{"formula": "gas-phase ion-pair formation e⁻ + PH2(OMe) → PH(OMe)⁺ + H⁻ + e⁻", "xc": "ωB97M-V//ωB97X-D3(BJ)", "remark": "not checked against measurements", "thermochemical threshold at 0 K [eV]": 10.31}
{"formula": "formation of the MoF3⁺/NH2⁻ ion pair in electron collisions with free MoF3(NH2) molecules", "xc": "ωB97M-V//ωB97X-D3(BJ)", "remark": "not checked against measurements", "thermochemical threshold at 0 K [eV]": 11.74}
{"formula": "the gas-phase dissociative ionization e⁻ + CH3OO → OCH3 + O⁺ + 2 e⁻", "case": "parent molecule: methylperoxyl radical", "xc": "CCSD(T)//ωB97X-D3(BJ)", "remark": "not checked against measurements", "thermochemical threshold at 0 K [eV]": 16.03}
{"formula": "the gas-phase ion-pair formation e⁻ + SiMe3(nBu) → SiMe2(nBu)⁺ + CH3⁻ + e⁻", "xc": "ωB97M-V//ωB97X-D3(BJ)", "remark": "not checked against measurements", "thermochemical threshold at 0 K [eV]": 9.58}